First-principles data

When Mg4CoV3P16O48 (space group P1) is calculated with r2SCAN+U, the mean atomic volume is 12.0 A^3/atom.
We ran r2SCAN, against HSE06's band edges on a Te dopant on an I site in I3KP2Sr4 (space group Immm) and found that its depth of the defect's deepest level from the nearer band edge is 0.54 eV, its energy of the defect's acceptor level (E_VBM = 0) is 0.54 eV and its classical carrier capture barrier ΔEb is 1.29 eV.